loss of one B atom from B(OH) to give OH in the gas phase / PBE0-D3(BJ)//ωB97X-D3(BJ) (remark: not checked against measurements) / bond dissociation energy at 0 K: 6.67 eV
gas-phase dissociation Ru(chd)(CO)2 → Ru(chd)(CO) + CO, chd: 1,3-cyclohexadiene / B2GP-PLYP-D3(BJ)//ωB97X-D3(BJ) (remark: not checked against measurements) / bond dissociation energy at 0 K: 2.03 eV